First-principles data

* α-cristobalite SiO2(101) surface with 4.9 single silanols/nm², etch step (*O)3Si(SH) + HCl(g) → (*O)3SiCl + H2S(g) (HCl replacing SH), 1.63 nm² surface cell: HSE06-D3(BJ)//r²SCAN+rVV10 calculated thin-slab energy gap before the reaction step, taking surface states into account 6.45 eV, position of the slab's highest filled level prior to reaction, with the vacuum level set to zero -7.90 eV, E_LUMO − E_vac of the slab before reaction -1.45 eV, calculated thin-slab E_gap incl. surface states after reaction and desorption of any volatile product 7.66 eV, highest occupied eigenvalue of the reacted slab, referenced to the vacuum level, with no gas-phase products present -9.05 eV, lowest unoccupied energy level of the slab relative to vacuum after the reaction step and removal of any gaseous product -1.38 eV
* F/Si(111) at a coverage of one F on every top-layer Si atom, etch step (*Si)3SiF + MeOH(g) → (*Si)3Si(OCH3) + HF(g) (MeOH replacing F), 1.15 nm² surface cell: HSE06-D3(BJ)//r²SCAN+rVV10 (remark: its k-points omit Γ, so the gap may be too wide) calculated thin-slab energy gap before the reaction step, taking surface states into account 1.74 eV, position of the slab's highest filled level prior to reaction, with the vacuum level set to zero -7.18 eV, E_LUMO − E_vac of the slab before reaction -5.45 eV, calculated transition-state bandgap of the thin slab with surface states 1.76 eV, calculated thin-slab E_gap incl. surface states after reaction and desorption of any volatile product 1.73 eV, highest occupied eigenvalue of the reacted slab, referenced to the vacuum level, with no gas-phase products present -6.68 eV
* amorphous Si3N4 with 4.3 F and 4.3 NH per nm², etch step (*N)3SiF + COF2(g) → (*N)2SiF2 + *N(COF) (COF2 breaking the Si-N back bond), at the Si that starts bonded to F at 1.58, N at 1.73, N at 1.77 and N at 1.80 Å, whose 1.77 Å bond breaks, 1.16 nm² cell: r²SCAN+rVV10 (remark: its edge-sharing tetrahedra may be unusually reactive; one patch of a glass that a learned potential made; one site of one small amorphous model; the surface is metastable, as it has a lower form) calculated gap between the highest occupied and lowest unoccupied levels of the thin slab with adsorbed products, including surface states 4.14 eV